Calculated properties

At the HSE06 on r2SCAN geometries level, a Ga atom (bonded to 4 O; 2.59 Å from the defect) at interstitial H (charge -1; as a hydroxyl; nearest metals Zn at 2.4 Å, Zn at 2.4 Å, Zn at 2.5 Å, Zn at 2.5 Å and Ga at 2.6 Å) in low-density amorphous structure of InGaZnO₄ at 4.75 grams per cubic centimetre (remark: such values missed their lab check; a learned potential made the glass; it may ionize in a larger cell; metals trap two of the electrons, and in HSE06 such forms are almost never as stable as charge +1; the sign means little, as η is near 1) shows a ⁷¹Ga quadrupole coupling C_Q (eQV_zz/h) of -10.2 MHz.